Calculations on Y4CuTe4 in Pnma with r2SCAN yield an average volume per atom of 28.2 A^3/atom.
Calculations on NdLuSc2O6 in Pmc21 with r2SCAN yield a G of 85 GPa and a tensile modulus of 220 GPa.
Calculations on TiSn6O8 in F-43m, No. 216 with Meep, on r²SCAN with the gap of HSE06 yield an extinction ratio of the wire-grid polariser at a wavelength of 248 nm of 24.5 dB and a wire grid polarizer transmission (248 nm) of 49 %.
Calculations on MnCN2 (manganese carbodiimide) in R-3m, No. 166 with r2SCAN yield a G of 32 GPa and a tensile modulus of 88 GPa.
With HSE06 with spin-orbit coupling where it matters, averaged at 300 K, over all directions, we obtain for CaSn2(OH)6 in R-3 an avg. mh* at the HSE06 level of 0.91 m₀.
As measured, WSi2 (I4/mmm) has a formation enthalpy of -0.325 eV/atom (298 K). Calculations on WSi2 (tungsten disilicide) in Fddd, No. 70 with r2SCAN yield a formation energy of -0.29 eV/atom.
With an optimally tuned hybrid (PBE-based, with a spin-orbit correction), we obtain for TiSnGe2Se6 in R3, No. 146 a calculated Eg^dir − Eg (optimally tuned hybrid) of 0.16 eV.
With an optimally tuned hybrid, we obtain for BONH2 in P2_1/c, No. 14 a calculated electronic band gap of 7.80 eV.